Calculated properties

We ran RPBE on phosphorus substituted for tungsten at the (103)[010] symmetrical tilt grain boundary in C11b-structured WSi$_{2}$ (solute coverage of one atom per 1.00 nm²) (remark: not checked against measurements) and found that its ΔE$_{seg}$ for the lowest-energy segregation site, bulk WSi$_{2}$ substitutional reference (negative = attractive) is -1.43 eV.